Simulation summary

intermetallic Zr2Ta3Ir [#194], (10-10) slab, film thickness 9.5 Å by r2SCAN+SOC -> electronic density of states near the Fermi level (within about 0.2 eV) 1.090 states/eV per atom
GeNi2SiTi2 [#26], (0 1 0) slab, film thickness 14.0 Å by LDA -> electronic density of states near the Fermi level (within about 0.2 eV) 0.698 states/eV per atom
Hf2CoN2 [I4/mmm], (001) surface, 17.4 Å film by LDA -> electronic density of states near the Fermi level (within about 0.2 eV) 0.392 states/eV per atom
HfZr2TiN4 (hafnium zirconium titanium nitride) [#99], (1 1 0) slab, film thickness 11.2 Å by PBEsol -> electronic density of states near the Fermi level (within about 0.2 eV) 0.388 states/eV per atom
Ti5WRu4 [P4/mmm], (110) surface, 8.6 Å film by r²SCAN -> electronic density of states near the Fermi level (within about 0.2 eV) 0.833 states/eV per atom
ScPdP (scandium palladium phosphide) [#189], (10-10) slab, film thickness 11.3 Å by HISS -> electronic density of states near the Fermi level (within about 0.2 eV) 0.379 states/eV per atom
intermetallic PtPd5 [#12], (0 1 0) slab, film thickness 4.1 Å by TM -> electronic density of states near the Fermi level (within about 0.2 eV) 2.728 states/eV per atom
intermetallic IrCu3 [#194], (10-10) slab, film thickness 13.4 Å by r²SCAN -> electronic density of states near the Fermi level (within about 0.2 eV) 0.941 states/eV per atom
intermetallic CaPdIn2 [#63], (0 0 1) slab, film thickness 3.9 Å by r2SCAN+SOC -> electronic density of states near the Fermi level (within about 0.2 eV) 1.093 states/eV per atom
Ti4VGe3 [I4/mcm], (100) surface, 9.9 Å film by PBEsol -> electronic density of states near the Fermi level (within about 0.2 eV) 1.020 states/eV per atom, spin polarization near the Fermi level 1.12 %, largest atomic spin magnetic moment 0.728 μ_B
RuRh4Al5 [P4/mmm], (110) surface, 8.4 Å film by r2SCAN+SOC -> electronic density of states near the Fermi level (within about 0.2 eV) 0.473 states/eV per atom
ordered Hf0.25Zr0.75N [#123] by PBEsol -> electronic density of states near the Fermi level (within about 0.2 eV) 0.309 states/eV per atom, modulus of rigidity (Hill average) 165.2 GPa, Hill-averaged Young's modulus 412.5 GPa, second-order elastic constant C11 481.7 GPa, second-order elastic constant C12 217.1 GPa, second-order elastic constant C13 116.1 GPa